First-principles data

r2SCAN+U+rVV10 run on Co4I3Br3Cl2 (space group No. 3) finished: ΔHf = -0.6 eV per atom
r2SCAN+rVV10 run on TlSrI3 (space group No. 62) finished: calculated band gap = 3.6 eV
r²SCAN run on Ni3B2 (space group No. 15) finished: D_calc = 7.52 g/cm3, decomposition energy ΔEd (compound minus competing phases) = 41 meV per atom, crystal binding energy relative to isolated atoms = 5.51 eV per atom, density of states at the Fermi level = 0.33 per eV per atom [measured: Ni3B2 (phase not stated): density = 7.5 g/cm³ (pycnometric)]
HSE run on K2LaNpO6 (space group I4/m) finished: total magnetic moment per atom = 0.0 μB/atom